We ran HSE06 hybrid DFT on triclinic MgFe₂(PO₄)₂ (space group P1, triclinic) and found that its calculated least direct gap is 3.39 eV.
We ran HSE06 hybrid DFT on rhombohedral CsLi₆TaO₆ (space group R3̄m, rhombohedral) and found that its calculated least direct gap is 6.35 eV, its calculated band gap with spin-orbit coupling is 5.94 eV and its calculated least direct gap with spin-orbit coupling is 6.21 eV.